First-principles data

rVV10 predicts that LiCdAs (space group No. 166) has a lowest Γ-point phonon frequency excluding acoustic modes (imaginary reported as negative) of 33.03 cm-1.

GGA-PBEsol predicts that MnFe2Co3 (space group No. 123) (+1.2% biaxial strain in the (110) plane) has an electronic DOS in a window of about ±0.2 eV centered on the Fermi energy of 0.499 states/eV per atom, a spin polarisation near the Fermi level of 23.85 %, a maximum local spin moment of 3.049 Bohr magnetons, a strain energy per atom of 3.982 meV per atom and a half-trace of the in-plane stress tensor (compression negative) of 4.827 GPa.

GGA-PBEsol predicts that NaAcTe2 (space group P63/mmc) has a low-frequency dielectric constant of 15.5.

GGA-PBEsol gives MgAs2 (space group I4122) (remark: doubtful) an average electronic part of the relative permittivity of 11.80 and a zero-frequency electronic refractive index (directional average) of 3.434.

r2SCAN+SOC predicts that Ta2W5 (space group No. 166) has a theoretical electronic band gap of 0.00 eV.

GGA-PBEsol predicts that keutschite (AgCu2AsS4) has a lowest Γ-point phonon frequency excluding acoustic modes (imaginary reported as negative) of 37.06 cm-1, an isotropic average of the lattice thermal conductivity tensor at 300 K of 1.657 W m⁻¹ K⁻¹, a lattice contribution to the thermal conductivity normal to the c axis at 300 K of 1.827 W m⁻¹ K⁻¹ and a direction-averaged lattice contribution to the thermal conductivity at 300 K with every element isotopically pure of 1.662 W m⁻¹ K⁻¹.

revPBE0 gives MgZnSeS (space group No. 33) an average volume per atom of 23.4 Å³ per atom.

HISS+SOC predicts that In2PtAg (space group No. 123) has an electronic DOS in a window of about ±0.2 eV centered on the Fermi energy of 0.237 states/eV per atom.

ωB97X gives LiScSn2O6 (space group No. 146) a theoretical electronic band gap of 9.26 eV.

LAK predicts that Ag3SbO4 (space group No. 218) has an electronic DOS in a window of about ±0.4 eV centered on the Fermi energy of 0.368 states/eV per atom.

SevenNet-0 (machine-learned potential) gives Sr4CaCdO6 (space group No. 12) a transverse wave speed c_T in a polycrystalline solid of 2.971 km/s and a θ_D from elastic constants of 388.8 K.

GGA-PBEsol gives AlSb (space group No. 194) (+2% biaxial strain in the (0001) plane) an electronic DOS in a window of about ±0.2 eV centered on the Fermi energy of 0.372 states/eV per atom, a mean Fermi speed of 8.443 10⁵ m/s and a half-trace of the in-plane stress tensor (compression negative) of 1.269 GPa.

SevenNet-0 (machine-learned potential) predicts that InAlN2 (space group R3m) (+3% biaxial strain in the (10-10) plane) has a strain energy per atom of 21.36 meV per atom and a half-trace of the in-plane stress tensor (compression negative) of 8.298 GPa.

PET-OMAD-S+D3(BJ) (machine-learned potential) gives In2SSe2 (space group No. 9) a lowest Γ-point phonon frequency excluding acoustic modes (imaginary reported as negative) of 37.29 cm-1.

LDA predicts that Mg4AlSn (space group No. 123) has an electronic DOS in a window of about ±0.2 eV centered on the Fermi energy of 0.324 states/eV per atom.

r²SCAN predicts that Cu2GeS2Te (space group No. 44) (-2% uniaxial strain along [010]) has a longest Te–neighbour distance in the first coordination sphere of 2.622 angstrom and an average transverse strain of 0.532 %.